DFT results

Crystal; System; Theory; Remark; Result
monolayer WSe2; etch step F2(g) → 2 F (together on 1 Se) (F2 breaking its F-F bond), cell area 1.51 nm²; r²SCAN+rVV10; "not checked against measurements; no saddle was found"; reaction barrier with respect to the path's starting point 0.00 eV
amorphous SiO2 slab terminated with OH at an areal density of 4.1 nm⁻²; "etch step (*O)2SiF2 + H2O(g) + H2O(g) → (*O)SiF2(OH) + *OH + H2O(g) (H2O breaking the Si-O back bond, with a second H2O as the proton's relay; once the site has reacted with 1 HF), Si center, neighbors before reaction F (1.57 Å), F (1.58 Å), O (1.60 Å) and O (1.61 Å), scission of the 1.61 Å bond, 1.45 nm² cell"; r²SCAN+rVV10; "this method missed its lab check on barriers; one patch of a glass that a learned potential made; one site of one small amorphous model; the surface is metastable, as it has a lower form"; "forward barrier from the adsorbed state 0.83 eV; transition-state energy relative to the separated reactants -0.61 eV; effective activation energy Ea,eff (largest rise from any state to any subsequent state, desorption included) 0.92 eV"
hydroxyl-terminated β-Ga2O3(010), 5.8 terminal OH and 5.8 bridging OH per nm²; "reaction O-GaMe2* + N2O → O-GaMe(OMe)* + N2 (oxidant's insertion; following O-H* + GaMe3 → O-GaMe2* + CH4; the grafted Ga is bonded to one O and one OH of the surface), surface supercell of 1.37 nm²"; ωB97M-V//r²SCAN+rVV10; not checked against measurements; "Ea (relative to the adsorbed state) 2.42 eV; transition-state energy relative to the separated reactants 2.01 eV; activation energy of the reverse reaction starting from the adsorbed products 5.57 eV; Ea,overall incl. desorption (largest energy increase from any state to a later one) 2.42 eV"
Ru(0001) with 4.0×10¹⁴ Cl/cm² on its terrace; etch step *RuCl3 + *Cl → RuCl4(g) (the Ru is an adatom, and takes Cl from the terrace), cell area 1.01 nm²; RPBE//r²SCAN+rVV10; "not checked against measurements; a lower path may exist; its electronic state is in doubt; the saddle may be that of another motion"; "reaction barrier 0.13 eV; Ea,rev (from the adsorbed products) 0.33 eV"
clean (111) surface of silver; etch step NF3(g) → F (on 3 Ag) + NF2 (near the surface, with no covalent bond to it) (NF3 breaking its N-F bond), cell area 1.15 nm²; rev-vdW-DF2//r²SCAN+rVV10; "not checked against measurements; a structure isn't fully relaxed; the path was followed in a higher electronic state"; "activation energy Ea, referenced to the adsorbed state 0.15 eV; transition-state energy relative to the separated reactants 0.04 eV; Eb,rev 0.94 eV; highest overall barrier between any state and a later state on the energy profile 0.15 eV"
borophosphosilicate glass with three B and two P to 14 Si (modelled as Si28B6P4O75); reaction P-O + H2O → P-OH + H-O of one molecule with one P-O bond, at one 1.57 Å bond picked as typical, with the attacked P bonded to 4 O, and the leaving O to 1 P and 1 Si at an angle of 127° to the bond; PBE0-D3(BJ) on r²SCAN+rVV10 geometries; "barely checked against measurements; the glass is a bond-switching model; other bonds change too; probably about 0.2 eV too low, to judge by coupled cluster on molecules; the highest of 3 saddles; the H passes by way of another atom; includes the molecule's move from another atom, where it may react more easily; a higher saddle may lie on the way"; reaction barrier measured from the molecule's most stable state beside the bond 1.73 eV
bare TiN(100) slab; "reaction InCp → C5H4In* + H* (by C-H scission, with the H going to the surface's N; InCp = (cyclopentadienyl)indium), supercell area of 1.16 nm²"; r²SCAN+rVV10; "this method missed its lab check on barriers; its electronic state is in doubt"; "activation energy Ea referenced to the adsorbed state 1.15 eV; transition-state energy relative to the separated reactants 0.37 eV"
amorphous HfO2 surface with an F coverage of 6.7 nm⁻²; etch step *HfF4 + *O + HF(g) + H2O(g) → *HfF4-F + *O-H + H2O(g) (HF splitting its H-F bond over HfF4 and O, with H2O as the proton's relay), site with one Hf atom initially bonded to three O (1.96, 2.03, 2.03 Å) and four F (2.16, 2.18, 2.25, 2.43 Å), 1.19 nm² surface cell; HSE06-D3(BJ)//r²SCAN+rVV10; "not checked against measurements; a barrierless path may exist; a higher saddle may lie on the way; one patch of a glass that a learned potential made; one site of one small amorphous model; the saddle covers only a later part of the step; the surface is metastable, as it has a lower form"; "activation energy Ea, referenced to the adsorbed state 0.23 eV; transition-state energy relative to the separated reactants -1.61 eV"
hydroxylated alpha-Al2O3 (0001) surface with 15.3 bridging OH groups per square nanometre; "reaction O-H* + O-Zr(NMe2)3* → (O)2Zr(NMe2)2* + HNMe2 (later ligand exchange; following O-H* + Zr(NMe2)4 → O-Zr(NMe2)3* + HNMe2; the grafted Zr is bonded to one O and two OH of the surface), surface supercell of 1.37 nm²"; r²SCAN+rVV10; this method missed its lab check on barriers; "energy barrier 0.15 eV; activation energy of the reverse reaction starting from the adsorbed products 0.25 eV; Ea,overall incl. desorption (largest energy increase from any state to a later one) 0.86 eV"
(111) surface of silicon with every outermost atom terminated by a single hydrogen atom; etch step (*Si)SiHCl2 + HCl(g) → *SiH + SiHCl3(g) (HCl breaking the last Si-Si back bond), in-plane cell area of 1.15 nm²; HSE06-D3(BJ)//r²SCAN+rVV10 with a ωB97M-V cluster correction; r2SCAN+rVV10 missed its lab check on barriers; "forward barrier from the adsorbed state 1.80 eV; transition-state energy relative to the separated reactants 1.59 eV; reverse barrier height measured from the adsorbed product state 2.46 eV; effective activation energy Ea,eff (largest rise from any state to any subsequent state, desorption included) 1.80 eV"
a-Si3N4 slab terminated by NH2 (4.3 nm⁻²) and NH (4.3 nm⁻²); reaction NH2* + CF3COOH → O2CCF3* + NH3, supercell area of 1.16 nm²; rev-vdW-DF2//r²SCAN+rVV10; "r2SCAN+rVV10 missed its lab check on barriers; its edge-sharing tetrahedra may be unusually reactive; one patch of a glass that a learned potential made; the slab has a lower form"; "activation energy Ea referenced to the adsorbed state 0.57 eV; transition-state energy relative to the separated reactants -0.29 eV; largest barrier from any local minimum along the path 0.84 eV"
AlN(10-10), with one NH2 on each top Al and one H on each top N; "reaction N-AlMe2* + NH3 → N-AlMe(NH2)* + CH4 (co-reactant's ligand exchange; following N-H* + AlMe3 → N-AlMe2* + CH4; the grafted Al is bonded to one N and one NH2 of the surface), 0.93 nm² cell"; r²SCAN+rVV10; "this method missed its lab check on barriers; a higher saddle may lie on the way"; "Ea (relative to the adsorbed state) 1.60 eV; transition-state energy relative to the separated reactants 1.21 eV; activation energy of the reverse reaction starting from the adsorbed products 1.94 eV"
dimerized (100) face of Si0.5Ge0.5 (2×1 reconstruction, every dimer atom singly H-terminated); reaction Ru(tmm)(CO)3 → Ru(tmm)(CO)2* + CO (Ru(tmm)(CO)3 = tricarbonyl(trimethylenemethane)ruthenium), supercell area of 1.22 nm²; ωB97M-V//r²SCAN+rVV10; "r2SCAN+rVV10 missed its lab check on barriers; one random arrangement of the alloy"; "activation energy Ea referenced to the adsorbed state 1.66 eV; transition-state energy relative to the separated reactants 1.14 eV"
bare W(110); reaction AlMe2(OiPr) → AlC4H10O* + CH3* (AlMe2(OiPr) = isopropoxodimethylaluminium), 1.13 nm² cell; optB88-vdW//r²SCAN+rVV10; "r2SCAN+rVV10 missed its lab check on barriers; an unconfirmed saddle"; "activation energy Ea referenced to the adsorbed state 0.04 eV; transition-state energy relative to the separated reactants -2.54 eV"
clean germanium (001) 2×1 surface under an equibiaxial in-plane strain of +1.5%; reaction Si2H6(g) → Si2H5* + H* (dissociative adsorption) at the two atoms of one dimer (bare Ge and bare Ge), surface supercell of 2.64 nm²; HSE06-D3(BJ)//r²SCAN+rVV10; r2SCAN+rVV10 missed its lab check on barriers; "Ea (relative to the adsorbed state) 0.60 eV; transition-state energy relative to the separated reactants -0.15 eV; energy barrier of the reverse step 1.80 eV; energetic span δE, max(Ej − Ei) with state j after state i 0.60 eV"
hydroxylated monoclinic ZrO2(-111), with 4.5 bridging OH per nm²; reaction O-H* + TiCl4 → O-TiCl3* + HCl (first ligand exchange), 1.33 nm² cell; RPBE//r²SCAN+rVV10; r2SCAN+rVV10 missed its lab check on barriers; "Ea (relative to the adsorbed state) 0.46 eV; transition-state energy relative to the separated reactants -0.29 eV; activation energy of the reverse reaction starting from the adsorbed products 0.45 eV; Ea,overall incl. desorption (largest energy increase from any state to a later one) 0.46 eV"
bare Mo(110); reaction Mo(PhEt)2 → Mo(PhEt)* + PhEt* (Mo(PhEt)2 = bis(ethylbenzene)molybdenum), 1.12 nm² cell; rev-vdW-DF2//r²SCAN+rVV10; "r2SCAN+rVV10 missed its lab check on barriers; a higher saddle may lie on the way; crowded by its periodic images; the adsorbed molecule has a nearly broken bond; the saddle may be that of another motion"; activation energy Ea referenced to the adsorbed state 0.61 eV
clean (111) surface of rhodium; etch step HBr(g) → Br (on 3 Rh) + H (on 3 Rh) (HBr breaking its H-Br bond), cell area 0.99 nm²; r²SCAN+rVV10; "not checked against measurements; no saddle was found; r2SCAN+rVV10's magnetism here may be an artefact"; reaction barrier with respect to the path's starting point 0.00 eV
adsorbate-free Ir(111); reaction AlHMe2 → AlMe2* + H* (dissociative adsorption), surface supercell of 1.02 nm²; rev-vdW-DF2//r²SCAN+rVV10; "r2SCAN+rVV10 missed its lab check on barriers; a higher saddle may lie on the way; the saddle covers only a later part of the step; the saddle may be that of another motion"; "barrier height with respect to the start of the path 0.04 eV; transition-state energy relative to the separated reactants -3.21 eV"
clean Ge(001)-2×1; reaction Bi (adatom) + Ge (top layer) → Bi (top layer) + Ge (adatom) (an adatom's exchange into the top layer), 2.56 nm² cell; rev-vdW-DF2//r²SCAN+rVV10; not checked against measurements; "energy barrier 0.64 eV; energy barrier of the reverse step 0.63 eV"
clean GaAs(110); "reaction Mg(C5H5)2(g) → MgC5H5* + C5H5* (dissociative adsorption; MgC5H5 goes to the As atom and C5H5 to the Ga atom) at two bonded surface atoms (bare Ga and bare As), 1.35 nm² cell"; HSE06-D3(BJ)//r²SCAN+rVV10; "r2SCAN+rVV10 missed its lab check on barriers; the saddle covers only part of the step"; "Ea (relative to the adsorbed state) 0.53 eV; transition-state energy relative to the separated reactants -0.44 eV; energy barrier of the reverse step 0.66 eV; energetic span δE, max(Ej − Ei) with state j after state i 0.53 eV"
otherwise clean Si0.75Ge0.25(001)-(2×1) coherently strained to Si (−1.0% strain); reaction H* + H* → H2(g) (recombinative desorption) at the two atoms of one dimer (Si-H and Si-H), surface supercell of 2.36 nm²; HSE06-D3(BJ)//r²SCAN+rVV10; "r2SCAN+rVV10 missed its lab check on barriers; one random arrangement of the alloy"; "energy barrier 2.41 eV; activation energy of the reverse reaction starting from the adsorbed products 0.54 eV"
biaxially strained GaN(10-10) (+3.0% in plane, otherwise clean); reaction H* + H* → H2(g) (recombinative desorption) at two bonded surface atoms (Ga-H and N-H), surface supercell of 1.40 nm²; HSE06-D3(BJ)//r²SCAN+rVV10; r2SCAN+rVV10 missed its lab check on barriers; "energy barrier 2.45 eV; activation energy of the reverse reaction starting from the adsorbed products 0.64 eV"
clean (110) surface of AlAs; reaction Si (adatom) + Al (top layer) → Si (top layer) + Al (adatom) (an adatom's exchange into the top layer), surface supercell of 1.36 nm²; RPBE//r²SCAN+rVV10; "not checked against measurements; a structure isn't fully relaxed"; "energy barrier 1.09 eV; energy barrier of the reverse step 1.21 eV"